DFT results

According to WC, Sn$_{3}$Zn$_{3}$As$_{4}$ (P-42m, #111) (at 2 GPa) has a calculated band gap of 0.0 eV. At the PBE level, Al2GaInO6 (R3) (+3% uniaxial strain along [11-20]) shows an average volume per atom of 10 Å³/atom.